DFT results

| crystal | space group | theory | result |
|---|---|---|---|
| AgAuZn2 | P21 | r2SCAN meta-GGA | net magnetic moment μ 0.0 μ_B/atom |
| Pb2TiSnO6 | R3 | DD-r²SCANH with spin-orbit coupling | computed band-gap energy 3.9 eV |